(Sr, Ti)-codoped w-GaN with Sr on 12.5% and Ti on 12.5% of cation sites, zero stress, single Ga36Sr6Ti6N48 SQS, homogeneous polarization switching via the nonpolar h-BN-like phase by HSE06 on r2SCAN+rVV10 geometries => computed band gap (at the transition state) 2.25 eV
rock-salt MgO, Mn_{Mg} defect, ground-state configuration in each charge state by r2SCAN (remark: not checked against measurements) => relaxation volume (charge +2, Fermi level at the valence band top) 0.7 Å³, relaxation volume (charge +2, Fermi level at the conduction band bottom) 20.3 Å³
interstitial sulfur just below the iridium (111) surface, S in its lowest-energy position at 2.15–4.3 Å depth, 1.7 atoms nm⁻² by rev-vdW-DF2 (remark: a host atom moved far off its site) => height of S above the clean surface's top atoms -2.67 Å, distance from S to the nearest Ir 2.18 Å, Bader charge of S -0.15 e
(2×1) Si(100) with one fluorine atom chemisorbed on each atom of the surface dimers, etch step (*Si)SnF3 + HF(g) → *SiH + SnF4(g) (HF breaking the last Sn-Si back bond; once the site has reacted with 2 F2; Sn in place of the reacting Si atom), simulation box with 1.18 nm² in-plane area by r2SCAN+rVV10 => Sn-F distance at the transition state (a bond that the reaction forms) 2.17 Å, Si-H distance at the transition state (a bond that the reaction forms) 1.77 Å, F-H distance at the transition state (a bond that the reaction breaks) 1.28 Å, Sn-Si distance at the transition state (a bond that the reaction breaks) 2.84 Å, lower bound on the transition state's imaginary frequency 1052 cm-1
amorphous HfO2 with 6.7 OH per 100 Å² of surface, (cyclopentadienyl)tris(dimethylamido)hafnium adsorbed on a full inhibitor layer of hexafluoroacetylacetone (enol) (bound by Hhfac + OH* → C5HO2F6* + H2O; 2.5 per nm²), less one molecule per cell,, 1.19 nm² supercell, gas pressure 10 Pa by transition-state theory on r2SCAN+rVV10 (remark: not checked against measurements; one patch of a glass that a learned potential made; the reference layer relaxed to a lower form; with estimated vibrations) => log10 of the equilibrium fractional coverage by the intact molecule, ignoring reactions (250 °C) -6.3
uncovered (111) face of copper, Ge atom (bonded to 3 Cu of the surface) of reacted GeH2 (split into Ge (on Cu) and 2 × H (on Cu)), areal coverage of 1.14 per square nanometer by r2SCAN+rVV10 (remark: other products may be lower) => shortest bond length Ge-Cu (to the surface) 2.36 Å, longest bond length Ge-Cu (to the surface) 2.37 Å, height above the adsorbate-free surface's top heavy atom 1.8 Å
polar orthorhombic (Pca21) ZrO2 with Ca on 3.12% of the cation sites and compensating vacancies on 1.56% of the O sites, (111) layer under equibiaxial strain of -2%, one Zr31CaO63 special quasi-random cell, domain-wall-free polarization reversal through the tetragonal phase by LDA (remark: the same calculation in r2SCAN+rVV10 missed its lab check; real films switch at far lower fields) => intrinsic coercive field from the path's steepest slope (forward) 9.3 MV/cm, intrinsic coercive field from the path's steepest slope (backward) 8.6 MV/cm
zinc-blende Ge0.5Si0.5 (space group F-43m, No. 216), C_{Si} defect, ordered structure, neutral charge state, defect concentration 1×10²⁰ cm⁻³ by PBEsol (partly with r2SCAN force constants) + T-matrix and Boltzmann transport (remark: the same calculation in r2SCAN missed its lab check; the real, disordered material conducts heat much less well) => mean phonon-defect scattering rate (0.5 THz) 0.0022 ns⁻¹, mean phonon-defect scattering rate (1 THz) 0.048 ns⁻¹, mean phonon-defect scattering rate (1.5 THz) 0.38 ns⁻¹, mean phonon-defect scattering rate (2 THz) 2.9 ns⁻¹, mean phonon-defect scattering rate (3 THz) 62 ns⁻¹, mean phonon-defect scattering rate (4 THz) 73 ns⁻¹
ligand loss from Mo(N(CH3)2)2* to give Mo(N(CH3)2)* and N(CH3)2* on Mo(110) by RPBE//rev-vdW-DF2 (remark: this method puts whole depositions too far uphill) => reaction energy (each species adsorbed separately) 0.60 eV
gaseous Ga2(C8H18As)2(Et)4 in the saturated vapor over solid Ga2(C8H18As)2(Et)4 (C8H18As has SMILES CC(C)(C)[As-]C(C)(C)C), hypothetical molecular crystal built by substitution into the In analogue's structure, P2/c, 2 f.u. per primitive cell by rev-vdW-DF2 (remark: this method missed its lab check on differences between like compounds; melting and decomposition are ignored; this method overstates metal-organics' vapor pressures, on average over tenfold; this functional's sublimation energies depend on the pseudopotentials) => mole fraction (at the temperature where the vapor pressure is 1 Torr) 0.60
amorphous Al2O3 with 7.2 OH per 100 Å² of surface, reaction C6H15OSi* + H* → C6H16OSi at a full inhibitor layer of butyl(dimethylamino)dimethylsilane (bound by SiMe2(nBu)(NMe2) + H* → SiC6H15* + C2H7N; 2.7 per nm²), 1.11 nm² of surface per supercell by r2SCAN+rVV10 (remark: one patch of a glass that a learned potential made; the slab has a lower form) => H-O distance at the transition state (a bond that the reaction forms) 1.19 Å, O-H distance at the transition state (a bond that the reaction breaks) 1.25 Å, O-Al distance at the transition state (a bond that the reaction breaks) 1.93 Å, lower bound on the transition state's imaginary frequency 871 cm-1, zero-point correction to the activation barrier -0.11 eV
wurtzite GaN, Zn_{Ga} defect, q = -1, defect density 1×10²⁰ cm⁻³, without phonon-carrier scattering, orientational average by r2SCAN + T-matrix and Boltzmann transport (remark: this method missed its lab check on dopants that give free carriers; the defect's scattering is probably a little low) => reduction of the lattice thermal conductivity at 300 K 22 %, added thermal resistivity at 300 K 1.2 m K/kW